{"formula": "clean (0001) surface of β-Si3N4", "case": "surface Si atom (bonded to H and 3 N; 0.2 Å below the adsorbate-free surface's top heavy atom) beside reacted H2 (split into H (on N) and H (on Si)), coverage 0.67 per nm²", "xc": "HSE06 ΔSCF on r2SCAN+rVV10 geometries", "remark": "its lab check passed, but had no case like this; the surface is metastable, as it has a lower form; other products may be lower", "core-level Si 2p3/2 binding energy (from the vacuum level of the adsorbate-free surface, calibrated to one measured line) [eV]": 106.07, "core-level Si 2p3/2 binding-energy shift (relative to the substrate's own line) [eV]": -0.74}